reaction Si(CH3)3(OCH(CH2N(CH3)2)(CH3))* → dmap* + Si(CH3)3* on Ni(111), dmap: 1-dimethylamino-2-propoxide by RPBE//rev-vdW-DF2 (remark: not checked against measurements) => ΔE of reaction with adsorbates at infinite separation 0.38 eV
silanol-terminated SiO₂ (α-cristobalite, (101) face) with 4.9 single ≡Si–OH sites per nm², O atom (in C4H10O2Sb; bonded to C and Sb) of the adsorbed product of the step O-H* + Sb(OEt)3 → O-Sb(OEt)2* + EtOH, surface concentration Γ = 0.61 nm⁻² by HSE06 ΔSCF on r2SCAN+rVV10 geometries (remark: not checked against measurements; the product may have lower forms; less sure, as electrons probably drifted into a level that the hole pulls down) => core-level O 1s binding-energy shift (relative to O bonded to C and Sb in gaseous Sb(OEt)3) -0.13 eV
hydroxylated α-Al2O3(0001), with 15.3 bridging OH per nm², Al atom (in C4H13AlNO; bonded to H, O and N, and to 3 O of the surface) of the adsorbed product of the step O-AlH2(NEtMe2)* + H2O → O-AlH(OH)(NEtMe2)* + H2 (earlier: AlH3(NEtMe2) binds at O-H and loses H as H2), coverage 0.73 per nm² by PBEsol ΔSCF on r2SCAN+rVV10 geometries (remark: its lab check passed, but had no case like this; the product may have lower forms) => ΔBE(Al 2p3/2) vs. the substrate peak -0.11 eV
GaN, Mn-for-Ga substitution next to a Mg-for-Ga substitution, charge -1, spin 2, about Cs symmetry, nucleus: Ga with 4 N at 1.95 to 1.96 Å, 3.17 Å from the atom with the most spin, mean of 2 alike by DD-PBE0 on HSE06 geometries => ⁶⁹Ga quadrupole coupling constant 2.41 MHz, Voronoi atomic spin population ρ 0.004 electrons